Computed values

Task: estimate the r2SCAN+rVV10 result for Pb2 Rb2 S1 Te2 (C2/m).
Answer: band centre from the valence band top (filled shells, Te 5s) -10.61 eV, electrons per atom (filled shells, Te 5p) 4.7, band centre from the valence band top (filled shells, Te 5p) -1.98 eV, electrons per atom (filled shells, S 3p) 5.0 and band centre from the valence band top (filled shells, S 3p) -1.98 eV

Task: estimate the r2SCAN+U result for Fe9O10 (P-1).
Answer: bulk over shear modulus 2.53, longitudinal sound speed 6.73 km/s, transverse sound speed 3.42 km/s, mean sound speed 3.84 km/s, Debye temperature 523 K and minimum lattice thermal conductivity 1.6 W/(m K)